Computed values

Task: estimate the r2SCAN result for a Fe_W center in beta-tungsten(VI) oxide in Pbcn (1 out of 8).
Answer: calculated largest spacing between adjacent energy levels near the Fermi level 0.923 eV and calculated energy gap between occupied and unoccupied states 0.923 eV
When undoped WO3 (phase not stated) is measured, the band gap is 2.7 eV (indirect, approximate).

Task: estimate the HSE06 result for the (100) surface of CaNi3Sb2 in C2/m (7.1 Å film) (remark: doubtful: it includes the strain energy of another functional's geometry).
Answer: surface formation energy 1.1 J/m^2

Q: What does r2SCAN give for MnGa2O4 in I-4?
A: The calculated largest spacing between adjacent energy levels near the Fermi level is 1.129 eV and the calculated energy gap between occupied and unoccupied states is 1.129 eV.

Q: What does optB86b-vdW give for orthorhombic Ti3WSi8 in C222?
A: The density of states N(E) averaged over approximately E_F ± 0.4 eV is 0.344 states/eV per atom.

Q: What does r2SCAN give for tetragonal ordered ScRu2Ga0.5Al0.5 in P4/mmm?
A: The density of states N(E) averaged over approximately E_F ± 0.4 eV is 0.954 states/eV per atom.

Q: What does r2SCAN give for the (110) surface of TiNb in I4/mmm (14.7 Å film)?
A: The surface formation energy is 2.0 J/m^2.

Task: estimate the LDA result for a two-dimensional structure of monoclinic Sb2SSeTe in C2/m (3-layer stack).
Answer: ionization potential 5.0 eV

Task: estimate the PBEsol+D3(BJ) result for the tetragonal Na4SnSe4(101) surface in P-42_1c (d_slab = 10.8 Å).
Answer: CBM depth below vacuum 3.0 eV

Task: estimate the HSE06 result for the orthorhombic Pt4In(001) surface in Imma (d_slab = 6.9 Å).
Answer: calculated bandgap 0.0 eV

Q: What does LDA give for a (010)-oriented film of MoRuNi (~8 Å thick, indexed on the ordered crystal's axes, outermost Ni replaced by Ir)?
A: The density of states N(E) averaged over approximately E_F ± 0.2 eV is 1.095 states/eV per atom.

Task: estimate the LDA result for a Mo_Cr center (3-fold site) in cubic Cr23C6 in Fm-3m (1 out of 23).
Answer: density of states N(E) averaged over approximately E_F ± 0.4 eV 0.863 states/eV per atom

Task: estimate the r2SCAN+D3(BJ)-ATM result for the rhombohedral RbScTe2(11-20) surface in R-3m (d_slab = 4.3 Å).
Answer: surface formation energy 0.3 J/m^2

Task: estimate the TASK result for Se substituting for Te (site 1 of 4) in Zr2TaNbTe8 in P-3m1 (1 in 24).
Answer: density of states N(E) averaged over approximately E_F ± 0.4 eV 0.412 states/eV per atom

Task: estimate the PET-OMAD-S (machine-learned potential) result for tetragonal ScPt2Zn in P4/mmm.
Answer: V/N 16 A^3/atom

Q: What does vdW-DF-cx give for a Mg_Ag center in cubic PtAg3 in Pm-3m (1 out of 24) (remark: doubtful: it includes the strain energy of another functional's geometry)?
A: The substitution energy is -1.5 eV.

Task: estimate the PET-OMat-S (machine-learned potential) result for the tetragonal Fe3Co2Ni(110) surface in P4mm (d_slab = 3.5 Å).
Answer: surface formation energy 2.4 J/m^2

Task: estimate the HSE06 result for the orthorhombic Ag2GeSbS4(010) surface in Pmn2_1 (d_slab = 12.0 Å) (remark: doubtful: it includes the strain energy of another functional's geometry).
Answer: surface formation energy 0.1 J/m^2

Q: What does r2SCAN give for tetragonal Au5InGe in P4/mmm?
A: The density of states N(E) averaged over approximately E_F ± 0.4 eV is 0.309 states/eV per atom.

Q: What does HSE06 give for monoclinic Au2Ag3 in C2/m (remark: doubtful: it includes the strain energy of another functional's geometry)?
A: The enthalpy of formation is -0.1 eV/atom.

Q: What does HSE06 give for a V_Sb[0] center in rhombohedral Rb5AgSb2 in R-3m (32-site supercell)?
A: The maximum local spin moment is 0.074 μ_B.

Q: What does r2SCAN+D3(BJ)-ATM give for an Al_Zn center in tetragonal Cu9Zn2Ge in P4/mmm (1 out of 8)?
A: The density of states N(E) averaged over approximately E_F ± 0.4 eV is 0.273 states/eV per atom.

Task: estimate the r2SCAN+D3(BJ) result for Cd2SeTe in I-42d.
Answer: calculated bandgap 1.0 eV

Task: estimate the r2SCAN+D3(BJ)-ATM result for a neutral Sb-on-V antisite in VPd6Sb in P4/mmm (32-atom cell).
Answer: density of states N(E) averaged over approximately E_F ± 0.4 eV 0.566 states/eV per atom, electron spin polarization in an energy window around E_F 32.32 %, total spin moment m_s of the cell 6.386 μ_B and maximum local spin moment 2.024 μ_B

Q: What does MACE-MPA-0 (machine-learned potential) give for monoclinic ordered Mg0.5Hg0.5S in Cm (remark: without LO-TO splitting)?
A: The highest Γ-point phonon frequency is 313 cm^-1.

Q: What does HSEsol give for a (100)-oriented film of CaZn2GaAl (thickness ≈ 10 Å, indexed as {100} in the underlying tetragonal cell, Sn substituted for the outermost Al)?
A: The WF is 4.1 eV.

Task: estimate the r2SCAN+rVV10 result for an Ag_Ta center in hexagonal ditantalum nitride in P-31m (1 out of 18).
Answer: substitution energy 3.4 eV

Task: estimate the r2SCAN result for orthorhombic Ni3Cu in Imm2.
Answer: enthalpy of formation 0.1 eV/atom

Task: estimate the PET-OMat-S (machine-learned potential) result for a S_Br center (site 2 of 2) in monoclinic FeZrBr6 in C2/m (1 out of 24) (remark: doubtful: it includes the strain energy of another functional's geometry).
Answer: substitution energy 1.2 eV

Q: What does HSE06 give for Ni substituting for Pd in LaPd2F8 in C2/m (1 in 6) (remark: doubtful)?
A: The total spin moment m_s of the cell is 1 μ_B.

Q: What does r2SCAN+D3(BJ) give for monoclinic Sb2Te3Se2 in Cm (remark: doubtful: the cell and its end members may not have kept one structure)?
A: The mixing energy relative to Sb2Te5 and Sb2Se5 in the C2/m structure is 26.68 meV/atom.

Task: estimate the PBEsol result for monoclinic Ba2LaO3 in C2/m.
Answer: V/N 19 A^3/atom

Q: What does PBEsol give for In3Ga2As4Sb in R3m?
A: The enthalpy of formation is -0.2 eV/atom.